We ran a collision-limit estimate on ωB97M-V//PBE0-D3(BJ) on the gas-phase reaction W(NH2)6 → W(NH2)5 + NH2 (remark: not checked against measurements) and found that its common logarithm of an upper bound on the high-pressure-limit rate constant in s⁻¹ at 200 °C is -2.2, its common logarithm of an upper bound on the high-pressure-limit rate constant in s⁻¹ at 300 °C is 1.7 and its common logarithm of an upper bound on the high-pressure-limit rate constant in s⁻¹ at 400 °C is 4.4.

We ran a collision-limit estimate on ωB97M(2)//PBE0-D3(BJ) on the gas-phase reaction SnMe3 → SnMe2 + Me (remark: not checked against measurements) and found that its common logarithm of an upper bound on the high-pressure-limit rate constant in s⁻¹ at 200 °C is -1.0, its common logarithm of an upper bound on the high-pressure-limit rate constant in s⁻¹ at 300 °C is 2.3 and its common logarithm of an upper bound on the high-pressure-limit rate constant in s⁻¹ at 400 °C is 4.6.

We ran a collision-limit estimate on CCSD(T)//PBE0-D3(BJ) on the gas-phase reaction BaF2 → BaF + F (remark: not checked against measurements) and found that its common logarithm of an upper bound on the high-pressure-limit rate constant in s⁻¹ at 200 °C is -47.5, its common logarithm of an upper bound on the high-pressure-limit rate constant in s⁻¹ at 300 °C is -36.5 and its common logarithm of an upper bound on the high-pressure-limit rate constant in s⁻¹ at 400 °C is -28.7.

We ran a collision-limit estimate on ωB97M(2)//PBE0-D3(BJ) on the gas-phase reaction [Cd(OiPr)2]2 → 2 Cd(OiPr)2 (remark: not checked against measurements) and found that its common logarithm of an upper bound on the high-pressure-limit rate constant in s⁻¹ at 200 °C is 1.7, its common logarithm of an upper bound on the high-pressure-limit rate constant in s⁻¹ at 300 °C is 4.9 and its common logarithm of an upper bound on the high-pressure-limit rate constant in s⁻¹ at 400 °C is 7.1.

When the gas-phase reaction Ge(dmamp)2 → Ge(dmamp) + dmamp (dmamp: 1-dimethylamino-2-methyl-2-propoxo) is calculated with a collision-limit estimate on ωB97M(2)//PBE0-D3(BJ) (remark: not checked against measurements), the common logarithm of an upper bound on the high-pressure-limit rate constant in s⁻¹ at 200 °C is -23.6, the common logarithm of an upper bound on the high-pressure-limit rate constant in s⁻¹ at 300 °C is -15.7 and the common logarithm of an upper bound on the high-pressure-limit rate constant in s⁻¹ at 400 °C is -10.1.

When the gas-phase reaction Ti(NMe2)(OH)3 → Ti(NMe2)(OH)2 + OH is calculated with a collision-limit estimate on ωB97M(2)//PBE0-D3(BJ) (remark: not checked against measurements), the common logarithm of an upper bound on the high-pressure-limit rate constant in s⁻¹ at 200 °C is -31.6, the common logarithm of an upper bound on the high-pressure-limit rate constant in s⁻¹ at 300 °C is -23.1 and the common logarithm of an upper bound on the high-pressure-limit rate constant in s⁻¹ at 400 °C is -17.1.

When the gas-phase reaction [Zr(SH)4]2 → 2 Zr(SH)4 is calculated with a collision-limit estimate on PBE0-D3(BJ) (remark: not checked against measurements), the common logarithm of an upper bound on the high-pressure-limit rate constant in s⁻¹ at 200 °C is 4.4, the common logarithm of an upper bound on the high-pressure-limit rate constant in s⁻¹ at 300 °C is 7.2 and the common logarithm of an upper bound on the high-pressure-limit rate constant in s⁻¹ at 400 °C is 9.1.

We ran a collision-limit estimate on r²SCAN-D4//PBE0-D3(BJ) on the gas-phase reaction [Au(iPr-fmd)]2 → 2 Au(iPr-fmd) (iPr-fmd: N,N'-diisopropylformamidinato) (remark: not checked against measurements) and found that its common logarithm of an upper bound on the high-pressure-limit rate constant in s⁻¹ at 200 °C is -35.5, its common logarithm of an upper bound on the high-pressure-limit rate constant in s⁻¹ at 300 °C is -25.4 and its common logarithm of an upper bound on the high-pressure-limit rate constant in s⁻¹ at 400 °C is -18.3.

When the gas-phase reaction Ga(NMe2)(OH)2 → Ga(NMe2)(OH) + OH is calculated with a collision-limit estimate on CCSD(T)//PBE0-D3(BJ) (remark: not checked against measurements), the common logarithm of an upper bound on the high-pressure-limit rate constant in s⁻¹ at 200 °C is -29.9, the common logarithm of an upper bound on the high-pressure-limit rate constant in s⁻¹ at 300 °C is -21.5 and the common logarithm of an upper bound on the high-pressure-limit rate constant in s⁻¹ at 400 °C is -15.7.

We ran a collision-limit estimate on PBE0-D3(BJ) on the gas-phase reaction Hf(NH2)2(NMe2)2 → Hf(NH2)(NMe2)2 + NH2 (remark: not checked against measurements) and found that its common logarithm of an upper bound on the high-pressure-limit rate constant in s⁻¹ at 200 °C is -28.8, its common logarithm of an upper bound on the high-pressure-limit rate constant in s⁻¹ at 300 °C is -20.7 and its common logarithm of an upper bound on the high-pressure-limit rate constant in s⁻¹ at 400 °C is -15.0.

We ran a collision-limit estimate on r²SCAN-D4//PBE0-D3(BJ) on the gas-phase reaction BH2(NHtBu) → BH2 + NHtBu (remark: not checked against measurements) and found that its common logarithm of an upper bound on the high-pressure-limit rate constant in s⁻¹ at 200 °C is -40.5, its common logarithm of an upper bound on the high-pressure-limit rate constant in s⁻¹ at 300 °C is -30.0 and its common logarithm of an upper bound on the high-pressure-limit rate constant in s⁻¹ at 400 °C is -22.6.

We ran a collision-limit estimate on PBE0-D3(BJ) on the gas-phase reaction VCl3(OiPr) → VCl3 + OiPr (remark: not checked against measurements) and found that its common logarithm of an upper bound on the high-pressure-limit rate constant in s⁻¹ at 200 °C is -15.2, its common logarithm of an upper bound on the high-pressure-limit rate constant in s⁻¹ at 300 °C is -9.1 and its common logarithm of an upper bound on the high-pressure-limit rate constant in s⁻¹ at 400 °C is -4.9.

We ran a collision-limit estimate on r²SCAN-D4//PBE0-D3(BJ) on the gas-phase reaction BF3(NHMe2) → BF3 + HNMe2 (remark: not checked against measurements) and found that its common logarithm of an upper bound on the high-pressure-limit rate constant in s⁻¹ at 200 °C is 5.5, its common logarithm of an upper bound on the high-pressure-limit rate constant in s⁻¹ at 300 °C is 7.7 and its common logarithm of an upper bound on the high-pressure-limit rate constant in s⁻¹ at 400 °C is 9.3.

When the gas-phase reaction SeH(OSiMe3) → SeH + OSiMe3 is calculated with a collision-limit estimate on ωB97M-V//PBE0-D3(BJ) (remark: not checked against measurements), the common logarithm of an upper bound on the high-pressure-limit rate constant in s⁻¹ at 200 °C is -11.0, the common logarithm of an upper bound on the high-pressure-limit rate constant in s⁻¹ at 300 °C is -6.0 and the common logarithm of an upper bound on the high-pressure-limit rate constant in s⁻¹ at 400 °C is -2.5.

We ran a collision-limit estimate on ωB97M-V//PBE0-D3(BJ) on the gas-phase reaction MoCp(allyl)(CO)2 → Mo(allyl)(CO)2 + Cp (remark: not checked against measurements; a ground state's spin is unsure) and found that its common logarithm of an upper bound on the high-pressure-limit rate constant in s⁻¹ at 200 °C is -31.2, its common logarithm of an upper bound on the high-pressure-limit rate constant in s⁻¹ at 300 °C is -22.0 and its common logarithm of an upper bound on the high-pressure-limit rate constant in s⁻¹ at 400 °C is -15.6.

We ran a collision-limit estimate on ωB97M(2)//PBE0-D3(BJ) on the gas-phase reaction [ZnHCl]2 → 2 ZnHCl (remark: not checked against measurements) and found that its common logarithm of an upper bound on the high-pressure-limit rate constant in s⁻¹ at 200 °C is 8.2, its common logarithm of an upper bound on the high-pressure-limit rate constant in s⁻¹ at 300 °C is 9.6 and its common logarithm of an upper bound on the high-pressure-limit rate constant in s⁻¹ at 400 °C is 10.6.

When the gas-phase reaction Rh(iPr-amd)(C2H4)2 → Rh(C2H4)2 + iPr-amd (iPr-amd: N,N'-diisopropylacetamidinato) is calculated with a collision-limit estimate on r²SCAN-D4//PBE0-D3(BJ) (remark: not checked against measurements), the common logarithm of an upper bound on the high-pressure-limit rate constant in s⁻¹ at 200 °C is -13.0, the common logarithm of an upper bound on the high-pressure-limit rate constant in s⁻¹ at 300 °C is -7.0 and the common logarithm of an upper bound on the high-pressure-limit rate constant in s⁻¹ at 400 °C is -2.9.

We ran a collision-limit estimate on ωB97M-V//PBE0-D3(BJ) on the gas-phase reaction Ga(OtBu)3 → Ga(OtBu)2 + OtBu (remark: not checked against measurements) and found that its common logarithm of an upper bound on the high-pressure-limit rate constant in s⁻¹ at 200 °C is -21.2, its common logarithm of an upper bound on the high-pressure-limit rate constant in s⁻¹ at 300 °C is -13.8 and its common logarithm of an upper bound on the high-pressure-limit rate constant in s⁻¹ at 400 °C is -8.6.

When the gas-phase reaction SiMe(NMe2)3 → Si(NMe2)3 + Me is calculated with a collision-limit estimate on PBE0-D3(BJ) (remark: not checked against measurements), the common logarithm of an upper bound on the high-pressure-limit rate constant in s⁻¹ at 200 °C is -21.7, the common logarithm of an upper bound on the high-pressure-limit rate constant in s⁻¹ at 300 °C is -14.6 and the common logarithm of an upper bound on the high-pressure-limit rate constant in s⁻¹ at 400 °C is -9.6.

We ran a collision-limit estimate on CCSD(T)//PBE0-D3(BJ) on the gas-phase reaction Hf(NHiPr)(NMe2)3 → Hf(NMe2)3 + NHiPr (remark: not checked against measurements) and found that its common logarithm of an upper bound on the high-pressure-limit rate constant in s⁻¹ at 200 °C is -26.7, its common logarithm of an upper bound on the high-pressure-limit rate constant in s⁻¹ at 300 °C is -18.5 and its common logarithm of an upper bound on the high-pressure-limit rate constant in s⁻¹ at 400 °C is -12.8.

When the gas-phase reaction BiH2(SiMe3) → BiH2 + SiMe3 is calculated with a collision-limit estimate on r²SCAN-D4//PBE0-D3(BJ) (remark: not checked against measurements), the common logarithm of an upper bound on the high-pressure-limit rate constant in s⁻¹ at 200 °C is -5.5, the common logarithm of an upper bound on the high-pressure-limit rate constant in s⁻¹ at 300 °C is -1.5 and the common logarithm of an upper bound on the high-pressure-limit rate constant in s⁻¹ at 400 °C is 1.4.

We ran a collision-limit estimate on ωB97M-V//PBE0-D3(BJ) on the gas-phase reaction SiBr3 → SiBr2 + Br (remark: not checked against measurements) and found that its common logarithm of an upper bound on the high-pressure-limit rate constant in s⁻¹ at 200 °C is -4.9, its common logarithm of an upper bound on the high-pressure-limit rate constant in s⁻¹ at 300 °C is -1.2 and its common logarithm of an upper bound on the high-pressure-limit rate constant in s⁻¹ at 400 °C is 1.4.

When the gas-phase reaction HfF4(NH3) → HfF4 + NH3 is calculated with a collision-limit estimate on ωB97M(2)//PBE0-D3(BJ) (remark: not checked against measurements), the common logarithm of an upper bound on the high-pressure-limit rate constant in s⁻¹ at 200 °C is 5.6, the common logarithm of an upper bound on the high-pressure-limit rate constant in s⁻¹ at 300 °C is 7.5 and the common logarithm of an upper bound on the high-pressure-limit rate constant in s⁻¹ at 400 °C is 8.9.

When the gas-phase reaction IrF6 → IrF5 + F is calculated with a collision-limit estimate on r²SCAN-D4//PBE0-D3(BJ) (remark: not checked against measurements), the common logarithm of an upper bound on the high-pressure-limit rate constant in s⁻¹ at 200 °C is -21.1, the common logarithm of an upper bound on the high-pressure-limit rate constant in s⁻¹ at 300 °C is -14.1 and the common logarithm of an upper bound on the high-pressure-limit rate constant in s⁻¹ at 400 °C is -9.3.

We ran a collision-limit estimate on CCSD(T)//PBE0-D3(BJ) on the gas-phase reaction Si(NHMe)(OMe)3 → Si(OMe)3 + NHMe (remark: not checked against measurements) and found that its common logarithm of an upper bound on the high-pressure-limit rate constant in s⁻¹ at 200 °C is -30.9, its common logarithm of an upper bound on the high-pressure-limit rate constant in s⁻¹ at 300 °C is -22.2 and its common logarithm of an upper bound on the high-pressure-limit rate constant in s⁻¹ at 400 °C is -16.0.

We ran a collision-limit estimate on r²SCAN-D4//PBE0-D3(BJ) on the gas-phase reaction Hf(tBu)4 → Hf(tBu)3 + tBu (remark: not checked against measurements; the functionals disagree widely) and found that its common logarithm of an upper bound on the high-pressure-limit rate constant in s⁻¹ at 200 °C is -6.1, its common logarithm of an upper bound on the high-pressure-limit rate constant in s⁻¹ at 300 °C is -1.3 and its common logarithm of an upper bound on the high-pressure-limit rate constant in s⁻¹ at 400 °C is 2.0.

When the gas-phase reaction AlHI2 → AlI2 + H is calculated with a collision-limit estimate on r²SCAN-D4//PBE0-D3(BJ) (remark: not checked against measurements), the common logarithm of an upper bound on the high-pressure-limit rate constant in s⁻¹ at 200 °C is -18.3, the common logarithm of an upper bound on the high-pressure-limit rate constant in s⁻¹ at 300 °C is -12.2 and the common logarithm of an upper bound on the high-pressure-limit rate constant in s⁻¹ at 400 °C is -8.0.

We ran a collision-limit estimate on ωB97M-V//PBE0-D3(BJ) on the gas-phase reaction YCp2(NMe2) → YCp2 + NMe2 (remark: not checked against measurements) and found that its common logarithm of an upper bound on the high-pressure-limit rate constant in s⁻¹ at 200 °C is -19.3, its common logarithm of an upper bound on the high-pressure-limit rate constant in s⁻¹ at 300 °C is -12.4 and its common logarithm of an upper bound on the high-pressure-limit rate constant in s⁻¹ at 400 °C is -7.6.

We ran a collision-limit estimate on ωB97M(2)//PBE0-D3(BJ) on the gas-phase reaction Fe(cod)(CO)3 → Fe(CO)3 + cod (cod: 1,5-cyclooctadiene) (remark: not checked against measurements; far from the other functionals) and found that its common logarithm of an upper bound on the high-pressure-limit rate constant in s⁻¹ at 200 °C is -19.8, its common logarithm of an upper bound on the high-pressure-limit rate constant in s⁻¹ at 300 °C is -12.6 and its common logarithm of an upper bound on the high-pressure-limit rate constant in s⁻¹ at 400 °C is -7.6.

When the gas-phase reaction ZnH(hmds) → ZnH + hmds (hmds: bis(trimethylsilyl)amido) is calculated with a collision-limit estimate on ωB97M(2)//PBE0-D3(BJ) (remark: not checked against measurements), the common logarithm of an upper bound on the high-pressure-limit rate constant in s⁻¹ at 200 °C is -26.0, the common logarithm of an upper bound on the high-pressure-limit rate constant in s⁻¹ at 300 °C is -18.1 and the common logarithm of an upper bound on the high-pressure-limit rate constant in s⁻¹ at 400 °C is -12.7.

We ran a collision-limit estimate on r²SCAN-D4//PBE0-D3(BJ) on the gas-phase reaction Rh(MeCp)(C2H4)2 → Rh(MeCp)(C2H4) + C2H4 (remark: not checked against measurements) and found that its common logarithm of an upper bound on the high-pressure-limit rate constant in s⁻¹ at 200 °C is -0.9, its common logarithm of an upper bound on the high-pressure-limit rate constant in s⁻¹ at 300 °C is 2.5 and its common logarithm of an upper bound on the high-pressure-limit rate constant in s⁻¹ at 400 °C is 4.8.

When the gas-phase reaction [InF]2 → 2 InF is calculated with a collision-limit estimate on CCSD(T)//PBE0-D3(BJ) (remark: not checked against measurements), the common logarithm of an upper bound on the high-pressure-limit rate constant in s⁻¹ at 200 °C is 1.7, the common logarithm of an upper bound on the high-pressure-limit rate constant in s⁻¹ at 300 °C is 4.2 and the common logarithm of an upper bound on the high-pressure-limit rate constant in s⁻¹ at 400 °C is 6.0.